First-principles data

Ni3Cu3Pt2 (space group #69) | PBEsol+SOC (remark: doubtful: it includes the strain energy of another functional's geometry) | ΔE_mix vs. Pm-3m PtNi3 and Pm-3m PtCu3: 37.74 meV atom⁻¹